Formula & Method & Remark & Result \\
\hline
a-Ta$_{2}$Zr$_{2}$O$_{9}$/Si gate stack & dielectric-dependent PBE0 & a learned potential made the glass; this method failed its lab check & computed band-gap energy of the gate insulator 5.552 eV \\
monolayer SnSe$_{2}$ in contact with PdTe$_{2}$ & r²SCAN+rVV10 & - & unrelaxed work of separation W$_{sep}$ 0.282 J m⁻²; interlayer distance 3.315 Å; contact work function 4.798 eV; VL shift on addition of the two-dimensional layer 0.465 eV \\
Pmmn Cu3Al(001) on P63/mmc MoSe2(0001) & r²SCAN+rVV10 with HSE06 band edges & this method failed a lab check: a barrier's change between two metals on one substrate & n-type Schottky barrier 0.56 eV; p-type Schottky barrier 0.84 eV \\
CdTe (100)/CdZnTe$_{2}$ (001) [zincblende (100)] interface, fit 4 & r²SCAN+rVV10 with dielectric-dependent hybrid r²SCAN band edges & not checked against measurements & VBO (CdTe − CdZnTe$_{2}$) -0.14 eV; CBO (CdTe − CdZnTe$_{2}$) -0.33 eV \\